Computed values

At the MACE-MPA-0+D3(BJ) (machine-learned potential) level, Zn substituting for Hg (Zn_{Hg}) in Cd5HgSeTe5 [P3m1, #156] (1-in-4 replacement) shows a substitution energy of -0.6 eV.
At the HSE12s level, a slab cut parallel to the (0001) plane of Sc6Sn2O (thickness: approx. 10 Å, indexing: ordered cell, substitution: Al for outermost Sc) shows a workfunction of 4.0 eV.
According to optPBE-vdW, the (010) face of Ca3PdNi [P2_1/m, #11] (6.2 Å thin film) has a density of states N(E) averaged over approximately EF ± 0.2 eV of 0.450 states/eV per atom.
At the HSE12s level, the (010) face of WPt5 [Cmmm, #65] (5.9 Å thin film) (remark: doubtful: it includes the strain energy of another functional's geometry) shows a surface energy γ of 1.8 J m-2.
According to HSEsol, the (11-20) face of MgCdHg3S5 [R3m, #160] (6.2 Å thin film) has a computed minimum direct energy gap of 2.198 eV.
At the r2SCAN+SOC level, Sc7TaAg4Zn4 [C2/m] (far pair) (remark: doubtful: it includes the strain energy of another functional's geometry) shows an E(pair) − E(isolated defects) of -0.005 eV.
At the r²SCAN level, the (101) face of Ba2Zn [I4/mcm, #140] (5.5 Å thin film) shows a surface energy γ of 0.4 J m-2.
According to PBEsol, Si substituting for Ge (Si_{Ge}) in Ta2Ge [Pnma, #62] (1-in-8 replacement) has a substitution energy of -0.6 eV.
At the LDA level, NbMoHfTiO8 [P2, #3] shows a total magnetic moment per atom of 0.2 μB per atom.
At the SG4 level, the (100) face of TiMo8 [C2/m, #12] (6.0 Å thin film) shows a workfunction of 3.9 eV.
According to PET-OMat-S (machine-learned potential), Ir substituting for Pt in PtN2 [Pa-3] (1 in 8) has a substitution energy of -0.1 eV.
According to HSE06, La4Pt [I4/m, #87] has a density of states N(E) averaged over approximately EF ± 0.4 eV of 1.057 states/eV per atom.
According to r2SCAN+rVV10, Fe substituting for S (Fe_{S}) in GaS [R-3m, #166] (1-in-26 replacement) (remark: doubtful) has a substitution energy of 4.6 eV.
According to LDA, Pt substituting for Co (Pt_{Co}) in Ru2IrCo [P-6m2, #187] (doped with 25% platinum) has a density of states N(E) averaged over approximately EF ± 0.4 eV of 1.121 states/eV per atom, a spin polarization around the Fermi energy of 0.88 % and a largest local magnetic moment (spin contribution) of 0.712 μ_B.
At the HSE06 level, Pb substituting for In (Pb_{In}) (site 6 of 8) in In4NP3 [R3m, #160] (doped with 4.17% lead) shows a computed gap between the highest occupied and lowest unoccupied levels of 0.000 eV.
According to HSE06, the (11-20) face of InAuCuBi [P3m1, #156] (6.5 Å thin film) has a density of states N(E) averaged over approximately EF ± 0.2 eV of 0.439 states/eV per atom.
According to PBEsol, Ba substituting for Ta (Ba_{Ta}) in ferroelectric LiTaO3 [R3c, #161] (1-in-8 replacement) (remark: doubtful: two programs disagree under PBEsol) has a substitution energy of 9.7 eV.
At the r²SCAN level, RhPd5 [P4/mmm, #123] shows a density of states N(E) averaged over approximately EF ± 0.2 eV of 1.879 states/eV per atom.
According to WC, the (110) face of MgYPdAu [F-43m, #216] (11.9 Å thin film) (remark: doubtful: it includes the strain energy of another functional's geometry) has a surface energy γ of 1.1 J m-2.
According to r²SCAN, Zr2SiGeO8 [I-4m2] has a volume per atom of 11 Å³ per atom.
According to PBEsol, As substituting for Zn (As_{Zn}) in cubic ZnO2 (1-in-16 replacement) has a net spin magnetisation per cell of 1 μ_B and a largest local magnetic moment (spin contribution) of 0.050 μ_B.
According to HSE06, LaPt3Au [Imm2, #44] has a computed band gap of 0.0 eV.
At the PBEsol level, Ga3Al5As8 [Cm, #8] shows a computed max. energy gap near EF of 0.994 eV and a computed gap between the highest occupied and lowest unoccupied levels of 0.994 eV.
At the LDA level, Rb2MgHF3 [Immm, #71] (remark: doubtful: it includes the strain energy of another functional's geometry) shows an enthalpy of formation of -2.6 eV/atom.